[vdW-DF-C09] Ta₂WB₆ [R3̄m, #166], under uniaxial strain of -2% in the [112̄0] direction: mean density of states in a window of roughly ±0.2 eV centred on E_F = 0.347 states/eV per atom
[r2SCAN+D3(BJ)] LuSe₅ [Cmcm, #63], (010) in-plane biaxial strain of +1.5%: cell volume per atom = 27.3 A^3/atom